{"formula": "CdTe", "sg": "No. 216", "case": "Cu replacing Cd at the coherent twin interface with (111) twin plane, ortho-twin, in the -1 charge state", "xc": "r2SCAN meta-GGA", "remark": "not checked against measurements", "dopant segregation energy at the site closest to the fault plane, taken from the side of the polar fault with the lower dopant energy, negative values meaning segregation is favored [eV]": 0.023, "dopant segregation energy at the most favorable site near the fault, taken from the side of the polar fault with the lower dopant energy, negative values meaning segregation is favored [eV]": 0.001}
{"formula": "NiAl", "sg": "No. 221", "case": "Pt substituting for Ni at the (110) antiphase boundary, displacement vector 1/2[1-11], after lateral displacement from the ideal structure", "xc": "PBEsol on r²SCAN geometries", "remark": "not checked against measurements", "segregation energy at the site closest to the fault plane (negative = bound) [eV]": -0.219}
{"formula": "Ta", "sg": "No. 229", "case": "Ca_Ta at the unstable stacking fault along the 1/2[1-11] slip path on (110)", "xc": "r2SCAN meta-GGA", "remark": "not checked against measurements", "segregation energy at the site closest to the fault plane (negative = bound) [eV]": -0.603, "change in fault energy per 1% of sites, estimated for a dilute random solid solution [mJ/m²]": -23.4}
{"formula": "B_Zr in ZrSi2(021) (Si-terminated, site depth 1.1 Å)", "case": "axes c < a < b, B relaxes off the site", "xc": "RPBE on rescaled rev-vdW-DF2 geometries", "remark": "the same calculation in rev-vdW-DF2 missed its lab check on pure metals; metastable, as a structure with a displaced host atom lies over 1 eV lower; reference state: a host atom moved far off its site; reference state: metastable, as the impurity lies lower away from the site", "E_seg (vs. equivalent site 4.6 Å deep, negative when this site is preferred) [eV]": -0.95}